First-principles data

HSE06 predicts that Ca2Ge2Te3Se (Pm) has a calculated Eg of 2.03 eV.

revTPSS predicts that HfVCN (P-6m2, No. 187) (remark: doubtful: the average over energy may be far from the value at the Fermi level itself, and can even change the other way) has a D(E) averaged from about 0.2 eV below to about 0.2 eV above EF of 0.171 states/eV per atom.

PBEsol predicts that weberite-type La3TaO7 (Cmcm) (-2% uniaxial strain along [010]) has a static dielectric constant κ of 47.7.

PBEsol gives ordered Mg0.4Cd0.6Se (R3m, No. 160) a lowest zone-centre optic mode frequency (negative when imaginary) of 24.32 cm-1.

PBEsol predicts that Al2GaAs3 (R3, No. 146) has a K0 of 71 GPa.

r2SCAN predicts that BaLaRu2Ge2 (P4mm) has a bulk resistivity at room temperature of 83.3 μΩ cm.

vdW-DF2 predicts that RbAgF2 (R-3m, No. 166) has a cell volume per atom of 25.7 Å3/atom.

rMS-RPBEl predicts that IrAg7 (Fm-3m) has a formation enthalpy of 0.19 eV/atom.